DFT results

We ran HSE06 on Bi(Po) in PoO2 [Fm-3m, #225] (1 out of 16) and found that its calculated maximum bandgap in the neighbourhood of the Fermi energy is 1.633 eV, its calculated E_gap (HOMO-LUMO) is 0.586 eV, its total spin magnetic moment of the cell is 1 μ_B and its maximum local spin moment is 0.172 μ_B.